Simulation summary

PBE gives CSi2Sn (space group Pmm2, #25) a ΔHf of 0.51 eV/atom. PBE+D4 gives the potassium calcium lutetium hydride KCaLuH6 (space group P-6m2, #187) (remark: doubtful: it includes the strain energy of another functional's geometry) a ΔHf of -0.38 eV/atom. rSCAN gives the barium carbide Ba2C (space group R-3m, #166) (remark: doubtful: it includes the strain energy of another functional's geometry) a ΔHf of 0.47 eV/atom. r2SCAN gives the lithium iron manganese oxide LiFeMnO4 (space group Imma, #74) (remark: doubtful: it includes the strain energy of another functional's geometry) a ΔHf of -1.96 eV/atom. PBEsol gives ThBi (space group Pm-3m) a ΔHf of -0.60 eV/atom. PBE gives intermetallic Ti4Mo2AlSn (space group R-3m, #166) a ΔHf of -0.28 eV/atom. PBEsol gives HgMg2Te3 (space group P3m1) a ΔHf of -0.58 eV/atom. PBE gives Er4Ni7Ge6 (space group Im-3m) a ΔHf of -0.66 eV/atom. LDA gives the cadmium nickel oxide CdNiO2 (space group P3m1, #156) a ΔHf of -0.82 eV/atom. PET-OMat-S (machine-learned potential) gives intermetallic Co3Pt2Ni3 (space group P4mm, #99) a ΔHf of -0.08 eV/atom. MACE-MPA-0 (machine-learned potential) predicts that ZrSnH4 (space group R-3m) has a ΔHf of -0.15 eV/atom. LDA predicts that the barium bismuth tantalum sulfide Ba2BiTaS6 (space group Fm-3m, #225) (remark: doubtful: it includes the strain energy of another functional's geometry) has a ΔHf of -1.31 eV/atom. PBE predicts that GeSi (space group Cm, #8) has a ΔHf of 0.02 eV/atom. LAK predicts that a two-dimensional structure of Cd2SSe (remark: doubtful: it includes the strain energy of another functional's geometry) has a ΔHf of -0.55 eV/atom. SevenNet-l3i5 (machine-learned potential) gives TlGaSSe (space group R3m) a ΔHf of -0.46 eV/atom. PBE gives GeO4Si (space group P21, #4) a ΔHf of -2.14 eV/atom. PBEsol gives intermetallic AuAg7 (space group Pmm2, #25) a ΔHf of -0.01 eV/atom. PET-MAD-S 1.6 (machine-learned potential) gives Ga4AlSb5 (space group I-4) a ΔHf of -0.24 eV/atom. optB88-vdW predicts that the scandium aluminum nitride Sc5AlN6 (space group P2/m, #10) (remark: doubtful: it includes the strain energy of another functional's geometry) has a ΔHf of -2.09 eV/atom. LAK predicts that the yttrium gallium aluminum nitride YGaAl2N4 (space group Cm, #8) has a ΔHf of -1.19 eV/atom. LDA predicts that Ga2PSb (space group R-3m, #166) has a ΔHf of -0.03 eV/atom. PBE gives the vanadium cobalt phosphide V2CoP2 (space group Pnnm, #58) a ΔHf of -0.53 eV/atom. MACE-MPA-0 (machine-learned potential) gives CdLi2S4Si (space group I-4, #82) a ΔHf of -0.98 eV/atom. PBE gives yttrium monotelluride (YTe) (space group F-43m, #216) a ΔHf of -0.89 eV/atom. PBEsol predicts that In2Al2PBi3 (space group Pmm2) has a ΔHf of 0.01 eV/atom. PBE+U gives the calcium ruthenium manganese oxide Ca2RuMnO6 (space group P21/c, #14) a ΔHf of -2.43 eV/atom. PBEsol gives CsLiMoO4 (space group Cm) a ΔHf of -2.10 eV/atom. MACE-MPA-0 (machine-learned potential) gives the zirconium titanium molybdenum nitride ZrTi2MoN4 (space group P4/mmm, #123) a ΔHf of -1.36 eV/atom. PBE gives CrMoO6 (space group P4mm) (remark: doubtful: it relaxed to a cell whose proportions differ from the given one's by over 8%) a ΔHf of -1.62 eV/atom. Experiment gives ZnS (phase not stated) a formation enthalpy of -206 kJ/mol (298 K). PBEsol gives 10H-ZnS (space group P63mc) a ΔHf of -0.81 eV/atom. PBE predicts that Ba3ZrSn2O9 (space group Cmmm) has a ΔHf of -2.59 eV/atom. LDA predicts that CaFe2O8Sb2Sr2 (space group I4/mmm, #139) (remark: doubtful: it includes the strain energy of another functional's geometry) has a ΔHf of -2.25 eV/atom.